Calculations on Y2RuPd [P4/mmm, No. 123] with r²SCAN yield an unscreened free-carrier plasma energy ħω_p of 4.84 eV, a minimum Drude plasma frequency over polarization directions of 4.76 eV, a position of the lowest plasmon resonance of 11.25 eV, a solar absorptance αs (opaque) of 41 %, a VLT (10 nm film) of 31 % and a hyperbolic bandwidth of 0.00 eV.